DFT results

Calculations on a Zn atom (bonded to 4 O; 3.54 Å from the defect) at interstitial H (charge -1; as H on metal; nearest metals Zn at 1.6 Å, In at 1.8 Å, Ga at 2.5 Å, Zn at 3.0 Å and In at 3.2 Å) in amorphous InGaZnO4 (cooled at 270 K/ps) with HSE06 on r2SCAN geometries (remark: such values missed their lab check; a learned potential made the glass; usually not the lowest form at this charge) yield a ⁶⁷Zn NQCC (C_Q) of 20.5 MHz.